Calculated properties

Ga2SrZn2 in #139 by DFT-r2SCAN => product of resistivity and electron mean free path along the least favourable axis 15.1 ×10⁻¹⁶ Ω m²
BaF in #166 by DFT-r2SCAN => product of resistivity and electron mean free path along the least favourable axis 43.9 ×10⁻¹⁶ Ω m²
HfTi6Sn4 in R-3m by DFT-r2SCAN => product of resistivity and electron mean free path along the least favourable axis 93.0 ×10⁻¹⁶ Ω m²
NiRu2Sc4Sn in #166 by DFT-r2SCAN => product of resistivity and electron mean free path along the least favourable axis 22.6 ×10⁻¹⁶ Ω m², spin polarization P of the electric current 12 %
Au3Mg4Pd in #166 by DFT-r2SCAN => product of resistivity and electron mean free path along the least favourable axis 14.8 ×10⁻¹⁶ Ω m²
AsLa6P3S2 in #12 by r²SCAN+rVV10 => product of resistivity and electron mean free path along the least favourable axis 27.3 ×10⁻¹⁶ Ω m²
GeIr2Zn in #123 by DFT-r2SCAN => product of resistivity and electron mean free path along the least favourable axis 18.9 ×10⁻¹⁶ Ω m²
Sc3Bi2Te in Fddd by r²SCAN+rVV10 => product of resistivity and electron mean free path along the least favourable axis 27.4 ×10⁻¹⁶ Ω m²